Simulation summary

GGA-PBEsol gives a neutral Ti monovacancy (site 2 of 2) in Ti₆C₂NO₃ (C2/m) (relative to the pure elements, supercell of 36 atoms) a formation energy E_f of 2.81 eV.
r²SCAN predicts that neutral antisite La on the Ag sublattice in BaLaAgS₃ (C2/m) (relative to the pure elements, supercell of 36 atoms) has a formation energy E_f of -2.12 eV.